{"formula": "NiCu₄Zn", "sg": "Cmmm", "case": "(131) face", "xc": "DFT-r2SCAN", "non-dissociative H₂ adsorption energy with the r2SCAN functional [eV]": -0.47}
{"formula": "SnV2O7", "sg": "Pa-3", "xc": "r2SCAN+U", "density ρ [g/cc]": 3.28, "energy relative to competing phases [meV per atom]": 2}
{"formula": "AgTaS₃", "sg": "Cmcm", "xc": "DFT-r2SCAN", "G-modulus [GPa]": 39, "elastic modulus (E) [GPa]": 102}
{"formula": "Y2BiO3Cl3", "sg": "P21/m", "xc": "PBE0", "calculated bandgap energy [eV]": 6.12}
{"formula": "Ra2CdO3", "sg": "Cmc21", "xc": "r2SCAN+rVV10", "E_f [eV/atom]": -2.15}
{"formula": "BaSrMgMoO₆", "sg": "F-43m", "xc": "DFT-r2SCAN", "atomic volume [A^3/atom]": 12.8}
{"formula": "Ba₄Pt₂Se", "sg": "R-3m", "xc": "r2SCAN+rVV10", "total magnetic moment per atom [μB per atom]": 0.00}
{"formula": "Cs₂CaH₄", "sg": "I4/mmm", "xc": "r2SCAN+rVV10", "E_f [eV/atom]": -0.48}
{"formula": "Rh₃PtIn₄", "sg": "Im-3m", "xc": "r2SCAN+rVV10", "E_f [eV/atom]": -0.50}
{"formula": "W4CoIr3", "sg": "Pmm2", "xc": "DFT-r2SCAN", "atomic volume [A^3/atom]": 14.5}
{"formula": "TlAgMgHgS4", "sg": "I-4", "case": "(123) surface", "xc": "DFT-r2SCAN", "remark": "may be polar", "surface energy [J/m^2]": 0.46}
{"formula": "NbSe (niobium monoselenide)", "sg": "I4₁md", "case": "(116) face", "xc": "r2SCAN+rVV10", "surface energy [J/m^2]": 1.01}
{"formula": "ordered RhIn₀.₇₅Al₀.₂₅", "sg": "P2/m", "xc": "DFT-r2SCAN", "density ρ [g/cc]": 10.34, "energy relative to competing phases [meV per atom]": 39, "energy of cohesion [eV/atom]": 4.71, "N(EF) [per eV per atom]": 0.29}
{"formula": "perovskite-type CeRh₃B", "xc": "DFT-r2SCAN", "E_f [eV/atom]": -0.80}
{"formula": "Al₂BiAs", "sg": "I-42d", "xc": "r2SCAN+rVV10", "calculated smallest direct band-gap energy Eg,dir [eV]": 1.21}
{"formula": "ScInO₂", "sg": "R-3m", "case": "(0001) face", "xc": "DFT-r2SCAN", "surface energy [J/m^2]": 0.40}
{"formula": "PdCuBe₄", "sg": "F-43m", "xc": "r2SCAN+rVV10", "E_f [eV/atom]": -0.30}
{"formula": "K₂LiGdH₆", "sg": "Fm-3m", "xc": "DFT-r2SCAN", "density ρ [g/cc]": 2.60, "energy relative to competing phases [meV per atom]": 161, "energy of cohesion [eV/atom]": 2.45}
{"formula": "Zr3GeO8", "sg": "P-43m", "xc": "DFT-r2SCAN", "high-frequency dielectric constant": 4.85, "frequency of the lowest Γ-point optical mode [1/cm]": 147, "ω_max(Γ) with LO–TO splitting [1/cm]": 767}
{"formula": "Sr₁₆Ti₁₅TeO₄₈", "sg": "R3m", "case": "no spin", "xc": "DFT-HSE06", "atomic volume [A^3/atom]": 12.1}
{"formula": "VGeSi", "sg": "P4/nmm", "case": "(001) face", "xc": "DFT-r2SCAN", "surface energy [J/m^2]": 0.91}
{"formula": "Ba₁₆Ag₁₅Sb₁₅PH", "sg": "Amm2", "xc": "r2SCANh", "atomic volume [A^3/atom]": 31.5}
{"formula": "A15 triniobium germanide", "xc": "BEEF-vdW", "density ρ [g/cc]": 8.46, "energy relative to competing phases [meV per atom]": 46, "N(EF) [per eV per atom]": 1.78, "measured": "density 8.47 g/cm³ (β-W type, X-ray density)"}
{"formula": "Ca5Zn3Ge4O16", "sg": "P-1", "xc": "DFT-HSE06", "calculated smallest direct band-gap energy Eg,dir [eV]": 4.61, "calculated energy gap including spin-orbit interaction [eV]": 4.61}
{"formula": "SrCrO₄ (strontium chromate(VI))", "sg": "I4₁/a", "case": "(213) face, no spin", "xc": "DFT-r2SCAN", "surface energy [J/m^2]": 0.47}
{"formula": "HfSiO4", "sg": "I41/amd", "xc": "DD-r2SCANH with spin-orbit coupling", "calculated bandgap energy [eV]": 8.62, "measured": "HfSiO4 (amorphous): band gap 6.0 eV"}
{"formula": "NaY₇Ag₂Si₆As₄", "sg": "Cm", "case": "neutral Y-site vacancy", "xc": "DFT-r2SCAN", "M_tot(with vacancy) − M_tot(pristine) [μB]": 0.00}
{"formula": "β-silver aluminium oxide", "xc": "DFT-HSE06", "calculated smallest direct band-gap energy Eg,dir [eV]": 2.60, "density ρ [g/cc]": 5.39, "energy relative to competing phases [meV per atom]": 43}
{"formula": "NbMo₂O₃", "sg": "P4/mmm", "case": "(102) face", "xc": "DFT-PBEsol", "surface energy [J/m^2]": 2.09}
{"formula": "Ca₂LaTaO₆", "sg": "R3", "xc": "DFT-r2SCAN", "E_f [eV/atom]": -3.43}
{"formula": "AuAl₇W₁₂O₄₈", "sg": "P1", "xc": "DFT-r2SCAN", "E_f [eV/atom]": -2.45}
{"formula": "CeThZr₄N₈", "sg": "Amm2", "xc": "DFT-r2SCAN", "E_f [eV/atom]": -1.80}